r2SCAN run on MgS2 in R-3m, #166 finished: maximum phonon frequency at Γ (simulation cell) = 522.4 cm⁻¹
r2SCAN run on K2S in Pnma, #62 (remark: without LO-TO splitting) finished: ω_max(Γ) = 211 cm⁻¹